Formula; Case; Theory; Remark; Thermodynamic threshold energy at 0 K [eV]
gas-phase ion-pair formation e⁻ + MoMeCl → MoCl⁺ + CH3⁻ + e⁻; -; B2GP-PLYP-D3(BJ)//ωB97X-D3(BJ); not checked against measurements; 10.41
the gas-phase ion-pair formation e⁻ + TMDSO → (CH3)2SiHOSiH(CH2)CH3⁺ (rearranged) + H⁻ + e⁻; parent molecule: 1,1,3,3-tetramethyldisiloxane; ωB97M-V//ωB97X-D3(BJ); not checked against measurements; 8.99
gas-phase dissociative ionization e⁻ + HtBu-amd → tBu-amd⁺ (rearranged) + H + 2 e⁻; parent molecule: N,N'-di-tert-butylacetamidine; PBE0-D3(BJ)//ωB97X-D3(BJ); -; 9.25
gas-phase EI fragmentation pathway SnF₂(OH) + e⁻ → SnF(OH) + F⁺ + 2e⁻; -; PBE0-D3(BJ)//ωB97X-D3(BJ); not checked against measurements; 20.11